Computed values

Within RPBE on rescaled r²SCAN geometries, a free-standing 1.07 nm thick (11-20) film of Al$_{3}$Ir [P6$_{3}$/mmc, hexagonal] (conduction along [0001] at 300 K, 5 atomic planes thick) (remark: not checked against measurements) is found to have a ballistic conductance per width (Fermi level shifted by -0.2 eV) of 3.74 G₀/nm, a ballistic conductance per width (Fermi level shifted by -0.1 eV) of 3.48 G₀/nm, a ballistic conductance per width (Fermi level shifted by +0.1 eV) of 3.42 G₀/nm and a ballistic conductance per width (Fermi level shifted by +0.2 eV) of 3.83 G₀/nm. An N atom (in C2CoNO3; bonded to O and Co) of the adsorbed product of the step Co(CO)3(NO) → Co(CO)2(NO)* + CO on hydroxylated monoclinic HfO2(-111), with 2.3 terminal OH and 2.3 bridging OH per nm² (coverage 0.76 per nm²) was studied in r²SCAN+rVV10 (remark: the product may have lower forms), where its bond length N-O equals 1.16 Å, its bond length N-Co equals 1.64 Å and its height above the adsorbate-free surface's top heavy atom equals 1.2 Å. Within r²SCAN, an In atom (bonded to 6 O; 3.95 Å from the defect) at an O vacancy holding one H (charge -1; as H on metal; the missing O was bonded to 3 In; nearest metals In at 1.7 Å, In at 1.9 Å, In at 2.2 Å, In at 3.3 Å and In at 3.7 Å) in amorphous InZnO_x (In/Zn = 2/1) (remark: such values missed their lab check, which had only other elements; a learned potential made the glass; it may ionize in a larger cell; metals trap two of the electrons, and in HSE06 such forms are almost never as stable as charge +1; the sign means little, as η is near 1) is found to have a quadrupole coupling C_Q of ¹¹⁵In of 105 MHz and a field-gradient asymmetry η of 0.93. The Ti$_\text{Ga}$–Li$_\text{Ga}$ pair in beta-Ga$_{2}$O$_{3}$ (charge +1, spin 1, on the Ga site with 4 O at a mean 1.84 Å and the Ga site with 6 O at a mean 2.00 Å, about C1 symmetry, nucleus: Ga with 4 O at 1.82 to 1.89 Å, 4.73 Å from the atom with the most spin) was studied in DD-PBE0 on HSE06 geometries, where its quadrupole coupling eQVzz/h of ⁶⁹Ga equals 21.9 MHz and its net spin on the atom (in its Voronoi cell) equals -0.006 electrons.